Si (silicon) (space group Fd-3m, no. 227), ordered alloy formed by replacing 1 out of every 8 Si atoms with Ge, electrically neutral P-43m cell of Si7Ge, tensile test along [111], fully relaxed apart from the imposed strain; r2SCAN meta-GGA; shortest interatomic distance d(Si–Si) at the highest stress for pairs that were neighbours before straining: 2.38 Å; maximum Si-Si distance at maximum stress among pairs that are neighbors at zero strain: 2.79 Å; minimum Si–Ge distance at maximum stress among atoms that are neighbors in the unstrained crystal: 2.43 Å; largest separation of initially neighbouring silicon and germanium atoms at the highest stress reached: 2.81 Å